Formula  Space group  System  Theory  Remark  Smallest-magnitude principal value of the ⁹¹Zr hyperfine tensor [MHz]  ⁹¹Zr principal hyperfine coupling constant of intermediate magnitude [MHz]  ⁹¹Zr principal hyperfine coupling constant of largest magnitude [MHz]
monoclinic ZrO2  P21/c  Pd on Zr's site, charge +1, spin 1/2, about C1 symmetry, nucleus: Zr with 7 O at 2.05 to 2.36 Å, 2.36 Å from the atom with the most spin  HSE06  hardly checked against measurements for such a metal; a lower, rearranged state exists; the isotropic part is numerically unsure by about 3 MHz; the isotropic part lacks core polarization  6.32  6.83  7.77